Simulation summary

With HSE06+SOC, we obtain for electrons in Zn3N2 (Ia-3) a (PF/τ)_max (300 K) of 1.2 ×10¹⁰ W/(m K² s), a (PF/τ)_max (600 K) of 3.3 ×10¹⁰ W/(m K² s) and a (PF/τ)_max (900 K) of 6.0 ×10¹⁰ W/(m K² s).
Calculations on Mg4Se3S (R3m) with r2SCAN+rVV10 and r2SCAN yield a single-crystal elastic constant C11 of 83.2 GPa, a single-crystal elastic constant C12 of 40.6 GPa, a single-crystal elastic constant C13 of 35.1 GPa, a single-crystal elastic constant C33 of 89.8 GPa, a single-crystal elastic constant C44 of 15.3 GPa and a single-crystal elastic constant C14 of 8.0 GPa.